We ran MACE-MPA-0 (machine-learned potential) on Ta<sub>4</sub>Ga<sub>2</sub>C (tantalum gallium carbide) (Pbam) and found that its bulk modulus is 172 GPa. When SrFeO<sub>6</sub>I (P312) is calculated with DFT-PBEsol (remark: not the ground state), the bulk modulus is 94 GPa. We ran MACE-MPA-0 (machine-learned potential) on the W-Rh compound WRh<sub>3</sub> (I4/mmm) and found that its bulk modulus is 310 GPa. We ran DFT-PBEsol on the La-Sc-Ni-Ga compound LaScNi<sub>2</sub>Ga<sub>2</sub> (P-3m1) and found that its bulk modulus is 95 GPa. We ran SevenNet-0 (machine-learned potential) on HfNbVMoO<sub>6</sub> (R3) and found that its bulk modulus is 136 GPa. We ran MACE-MPA-0 (machine-learned potential) on PtSbSe (Pmn2<sub>1</sub>) and found that its bulk modulus is 96 GPa. We ran PET-OMAD-S (machine-learned potential) on K<sub>2</sub>NaH<sub>3</sub>Cl<sub>6</sub> (C2/m) and found that its bulk modulus is 13 GPa. When K4LiAg3Se4 (I-42m) is calculated with PET-MAD-S 1.6 (machine-learned potential), the bulk modulus is 28 GPa. When Mo4W5Ir3Pt3Al9 (P1) is calculated with PET-OMAD-S (machine-learned potential), the bulk modulus is 218 GPa. We ran PET-OMAD-S (machine-learned potential) on ScPd2In2 (P-3m1) and found that its bulk modulus is 103 GPa. When ordered BaS<sub>0.25</sub>Se<sub>0.75</sub> (Pmmm) is calculated with PET-MAD-S 1.6 (machine-learned potential), the bulk modulus is 41 GPa. We ran DFT-PBEsol on RbKZnSi (rubidium potassium zinc silicide) (Amm2) and found that its bulk modulus is 18 GPa. We ran SevenNet-0 (machine-learned potential) on Nb2V4MoMn (Cmmm) and found that its bulk modulus is 198 GPa. When Zn6Se4TeS (C222) is calculated with DFT (r2SCAN), the bulk modulus is 65 GPa. When IrSbP (P21/c) is calculated with DFT-PBEsol, the bulk modulus is 169 GPa. When the Fe-Ni compound FeNi<sub>7</sub> (P-6m2) is calculated with PET-OMat-S (machine-learned potential), the bulk modulus is 177 GPa.